Simulation summary

Q: What does LAK give for the (10-11) surface of R8 Si [R-3] (15.1 Å film, hydrogen-capped)?
A: The conduction band minimum below the vacuum level is 3.74 eV.